Simulation summary

When C15 HfW2 (Fd-3m) is calculated with r2SCAN, the intrinsic resistivity at 300 K is 10.6 micro-ohm cm. When TiMo2CN2 (P-6m2) is calculated with r2SCAN, the intrinsic resistivity at 300 K is 31.0 micro-ohm cm. When TaWMo2 (Fm-3m) is calculated with r2SCAN, the intrinsic resistivity at 300 K is 4.7 micro-ohm cm. We ran PBEsol on Nb3Os (Pm-3n) (on the lattice of Mo3Os) and found that its intrinsic resistivity at 300 K is 18.2 micro-ohm cm. We ran PBEsol on C15 TaV2 (4 GPa) and found that its intrinsic resistivity at 300 K is 80.0 micro-ohm cm. When CsCl-type rhodium aluminide (1.5 GPa) is calculated with PBEsol, the intrinsic resistivity at 300 K is 4.2 micro-ohm cm. When bcc tantalum ((001) plane strained biaxially by +1.5%) is calculated with PBEsol (remark: doubtful), the intrinsic resistivity at 300 K is 13.4 micro-ohm cm. As measured, unstrained Ta (bcc, Im-3m) has a resistivity of 12.5 μΩ cm (298 K). We ran PBEsol on HfTaC2 (P4/nmm) and found that its intrinsic resistivity at 300 K is 22.4 micro-ohm cm. We ran r2SCAN on AlB2-type titanium diboride ((0001) plane strained biaxially by -1%) and found that its intrinsic resistivity at 300 K is 6.0 micro-ohm cm. Measurements on unstrained TiB2 (P6/mmm) find a resistivity of 9 μΩ cm (298 K). We ran PBEsol on α′-Ag3In ((001) plane strained biaxially by -0.5%) (remark: doubtful: the k-mesh, or the interpolation on it, may be too coarse) and found that its intrinsic resistivity at 300 K is 5.2 micro-ohm cm. When face-centered cubic palladium is calculated with PBEsol, the intrinsic resistivity at 300 K is 8.3 micro-ohm cm. Measurements on it find a resistivity of 10.8 μΩ cm (fcc, 273 K). We ran PBEsol on body-centered cubic molybdenum (remark: doubtful) and found that its intrinsic resistivity at 300 K is 5.3 micro-ohm cm. In the lab, it shows a resistivity of 5.2 μΩ cm (bcc, 273 K). When Y2C (R-3m) (+1.5% biaxial strain in the (0001) plane) is calculated with PBEsol, the intrinsic resistivity at 300 K is 58.0 micro-ohm cm. In experiments on unstrained Y2C (R-3m), the resistivity is 446 μΩ cm (293 K). We ran PBEsol on Pt (Fm-3m) and found that its intrinsic resistivity at 300 K is 8.3 micro-ohm cm. In the lab, it shows a resistivity of 11 μΩ cm (bulk). When ZrMo2 Laves phase ((001) plane strained biaxially by +2.4%) is calculated with PBEsol, the intrinsic resistivity at 300 K is 13.8 micro-ohm cm. We ran PBEsol on Pd2CuAu (P3m1) (in the unit cell of Pd2CuIn) and found that its intrinsic resistivity at 300 K is 12.3 micro-ohm cm.